| formula | case | theory | work function for an areal density of 7.6 adsorbates per nm² [eV] | q_Bader per adsorbate (average, 7.6 nm⁻²) [e] | work function for an areal density of 8.6 adsorbates per nm² [eV] | q_Bader per adsorbate (average, 8.6 nm⁻²) [e] | work function for an areal density of 9.7 adsorbates per nm² [eV] | q_Bader per adsorbate (average, 9.7 nm⁻²) [e] |
|---|---|---|---|---|---|---|---|---|
| an adlayer of CHC on Ru(10-11) | 0.93 nm² cell | rev-vdW-DF2 | 3.92 | -0.60 | 3.61 | -0.59 | 3.85 | -0.55 |